DFT results

LDA predicts that the tetragonal Rh5 Ti1 Zn2 (100) surface (I4/mmm) (9.8 Å film) has a DOS within ~0.2 eV of E_F of 0.827 states/eV per atom.